First-principles data

Formula & Space group & Theory & Result \\
\hline
Mn₃CoAsP₃ & Pm, #6 & r2SCAN meta-GGA & number of 4p electrons per arsenic atom in filled states 3.6; normalized first moment of the occupied As 4p projected density of states about E_F -4.56 eV; number of 3p electrons per phosphorus atom in filled states 3.7; normalized first moment of the occupied P 3p projected density of states about E_F -4.76 eV \\
Ca₃SiN₃H & C2/c, #15 & r2SCAN meta-GGA & number of 3p electrons per silicon atom in filled states 1.1; mean energy of the filled silicon 3p states measured from the valence band edge -3.84 eV; number of 2p electrons per nitrogen atom in filled states 4.7; mean energy of the filled nitrogen 2p states measured from the valence band edge -1.82 eV; number of 1s electrons per hydrogen atom in filled states 1.6; mean energy of the filled hydrogen 1s states measured from the valence band edge -2.95 eV \\
RhPt₅In₂ & Pbam, #55 & r2SCAN meta-GGA & number of 5p electrons per indium atom in filled states 2.0; normalized first moment of the occupied In 5p projected density of states about E_F -4.57 eV \\
IrWTe₄ & Cm, #8 & r2SCAN+rVV10 & number of 5p electrons per tellurium atom in filled states 4.1; mean energy of the filled tellurium 5p states measured from the valence band edge -3.70 eV \\
Ti₃PO & Cmcm, #63 & r2SCAN meta-GGA & number of 3d electrons per titanium atom in filled states 2.9; normalized first moment of the occupied Ti 3d projected density of states about E_F -2.32 eV; number of 3p electrons per phosphorus atom in filled states 3.8; normalized first moment of the occupied P 3p projected density of states about E_F -4.74 eV; number of 2p electrons per oxygen atom in filled states 4.9; normalized first moment of the occupied O 2p projected density of states about E_F -7.55 eV \\
BaPd₂InSn & P4/nmm, #129 & r2SCAN meta-GGA & number of 5p electrons per barium atom in filled states 6.0; normalized first moment of the occupied Ba 5p projected density of states about E_F -13.57 eV; number of 4d electrons per palladium atom in filled states 9.4; normalized first moment of the occupied Pd 4d projected density of states about E_F -3.05 eV; number of 5s electrons per indium atom in filled states 1.3; normalized first moment of the occupied In 5s projected density of states about E_F -5.39 eV \\
filled skutterudite SrFe₄As₁₂ & - & r2SCAN meta-GGA & number of 3d electrons per iron atom in filled states 7.0; normalized first moment of the occupied Fe 3d projected density of states about E_F -1.54 eV; number of 4s electrons per arsenic atom in filled states 1.7; normalized first moment of the occupied As 4s projected density of states about E_F -10.91 eV; number of 4p electrons per arsenic atom in filled states 3.4; normalized first moment of the occupied As 4p projected density of states about E_F -3.42 eV \\
K₂Mg₃SiAs₄ & C222, #21 & r2SCAN+rVV10 & number of 3p electrons per potassium atom in filled states 6.0; mean energy of the filled potassium 3p states measured from the valence band edge -14.39 eV; number of 3p electrons per silicon atom in filled states 2.6; number of 4s electrons per arsenic atom in filled states 1.8; mean energy of the filled arsenic 4s states measured from the valence band edge -10.02 eV; number of 4p electrons per arsenic atom in filled states 4.5 \\
Sr₂PdAu₃As₄ & P4̄m2, #115 & r2SCAN meta-GGA & number of 4p electrons per arsenic atom in filled states 3.9; normalized first moment of the occupied As 4p projected density of states about E_F -3.71 eV \\
CaGaSi & I4₁md, #109 & r2SCAN meta-GGA & number of 4s electrons per gallium atom in filled states 1.1; normalized first moment of the occupied Ga 4s projected density of states about E_F -7.55 eV; number of 4p electrons per gallium atom in filled states 2.7; normalized first moment of the occupied Ga 4p projected density of states about E_F -3.30 eV; number of 3p electrons per silicon atom in filled states 3.3; normalized first moment of the occupied Si 3p projected density of states about E_F -3.01 eV \\
Tl3MnCl5 & I4/mcm & r2SCAN+U+rVV10 & number of 6s electrons per thallium atom in filled states 1.9; mean energy of the filled thallium 6s states measured from the valence band edge -3.34 eV; number of 6p electrons per thallium atom in filled states 0.8; number of 3d electrons per manganese atom in filled states 5.2; mean energy of the filled manganese 3d states measured from the valence band edge -3.02 eV; number of 3p electrons per chlorine atom in filled states 5.5 \\
MgPd₄Ga₂Al & R3̄m, #166 & r2SCAN meta-GGA & number of 4d electrons per palladium atom in filled states 9.4; normalized first moment of the occupied Pd 4d projected density of states about E_F -3.73 eV; number of 4s electrons per gallium atom in filled states 1.1; normalized first moment of the occupied Ga 4s projected density of states about E_F -7.49 eV; number of 4p electrons per gallium atom in filled states 2.4; normalized first moment of the occupied Ga 4p projected density of states about E_F -3.80 eV \\
Rh₃In₃Sn & R3̄m, #166 & r2SCAN meta-GGA & number of 5s electrons per tin atom in filled states 1.2; normalized first moment of the occupied Sn 5s projected density of states about E_F -8.52 eV; number of 5p electrons per tin atom in filled states 2.5; normalized first moment of the occupied Sn 5p projected density of states about E_F -4.14 eV \\
PbP₂O₇ & P2₁, #4 & r2SCAN meta-GGA & number of 6s electrons per lead atom in filled states 0.9; mean energy of the filled lead 6s states measured from the valence band edge -7.91 eV; number of 6p electrons per lead atom in filled states 0.9; mean energy of the filled lead 6p states measured from the valence band edge -4.93 eV; number of 3p electrons per phosphorus atom in filled states 1.1; mean energy of the filled phosphorus 3p states measured from the valence band edge -4.95 eV \\
CsCdPbAs₂ & C2/m, #12 & r2SCAN+rVV10 & number of 5p electrons per cesium atom in filled states 5.9; mean energy of the filled cesium 5p states measured from the valence band edge -9.60 eV; number of 4d electrons per cadmium atom in filled states 10; mean energy of the filled cadmium 4d states measured from the valence band edge -8.76 eV; number of 6s electrons per lead atom in filled states 1.8; mean energy of the filled lead 6s states measured from the valence band edge -8.26 eV \\
Fr₄US₅ & I4, #79 & r2SCAN+rVV10 & number of 6d electrons per uranium atom in filled states 2.9; number of 5f electrons per uranium atom in filled states 2.7; mean energy of the filled uranium 5f states measured from the valence band edge -1.02 eV; number of 3p electrons per sulfur atom in filled states 4.7; mean energy of the filled sulfur 3p states measured from the valence band edge -1.33 eV \\